First-principles data

Calculations on tetragonal Pb1 Se4 Sr4 Te1 [I4/m] with MS0 yield a calculated Eg^dir of 1.801 eV.
With HSE06, we obtain for tetragonal ordered In0.25Ga0.75P0.5Sb0.5 [P-4m2] (-2% biaxial strain in the (001) plane) a calculated Eg^dir of 0.783 eV, an E_strained − E_unstrained of 7.039 meV/atom and a direction-averaged in-plane stress σip (positive for tension) of -2.238 GPa.
Calculations on cubic Ca1 O3 Zr1 [Pm-3m] (on the lattice of CaGeO3) with HSE06 yield a calculated Eg^dir of 4.869 eV.
With evGW@r²SCAN, we obtain for tetragonal ordered In0.5Ga0.375Al0.125Sb [P-4m2] a calculated Eg^dir of 0.693 eV.
Calculations on LuSi2TaO8 [I-4] (on the lattice of LaSi2TaO8) with HSE06 yield a calculated Eg^dir of 5.021 eV.
With r2SCAN, we obtain for triclinic Cd1 Mg1 Te3 Zn1 [P1] a calculated Eg^dir of 1.940 eV.
With DD-r²SCANH, we obtain for monoclinic Au5 Ba2 S6 Y1 [C2/m] (on the lattice of Ba2YAg5S6) a calculated Eg^dir of 1.897 eV.
Calculations on rhombohedral ordered Cd0.6Hg0.4Se [R3m] (+1% biaxial strain in the (10-10) plane, other dimensions held) with HSE06 yield a calculated Eg^dir of 0.611 eV.